Simulation summary

[DFT-PBE] HoCo4C in P6/mmm, no. 191: formation energy = -0.17 eV/atom